[optB88-vdW//r2SCAN+rVV10] amorphous HfO₂ surface with an OH density of 6.7 nm⁻², reaction MeSO3H → O3SMe* + H* (by O-H scission; MeSO3H = methanesulfonic acid), 1.19 nm² cell (remark: not checked against measurements; one patch of a glass that a learned potential made): reaction energy (from the separated reactants to the adsorbed products) = -1.98 eV
[r2SCAN+rVV10 on rescaled PBEsol geometries] NiSi2, (132) surface, fluorite structure, unreconstructed, terrace ending in a whole Si-Ni-Si layer, vicinal to (111), third lowest-energy edge termination in PBEsol at midway chemical potentials, whose least coordinated atom is Ni with 4 neighbours, with 1 fewer Si atom per period than the crystal and its terraces would have (remark: not checked against measurements): surface energy (chemical potentials midway between the pure elements' limits) = 1.66 J/m²
[r2SCAN + defect scattering theory] cubic AlMo₃ in Pm-3n, off-center O on the Mo site (remark: not checked against measurements; another form has nearly the same energy): residual resistivity in the dilute limit = 47.8 μΩ cm per at.%
[ωB97M-V/SMD//B3LYP-D4] Ga–O bond cleavage by HCl in the gallium silicate cluster model Ga(OH)₂(H₂O)-OSi(OH)₃ in aqueous solution, 3 further explicit waters, etchant at 1 mol/L, its parts already together, a path on which the metal first binds the new group (remark: this method missed its lab check; the change with temperature is unreliable; the metal has fewer neighbors than in many solids, so may react far more easily than its film; the metal may hold too few waters; ωB97M-V's barriers on metals are below measured ones; forms with a further bridge, which can be much lower, were left out): Gibbs energy barrier at 80 °C (largest rise from the reactants or any minimum reached first) = 30.0 kJ/mol, log10 of the Eyring rate per bond in s⁻¹ (80 °C, 1 mol/L of preassociated etchant) = 8.4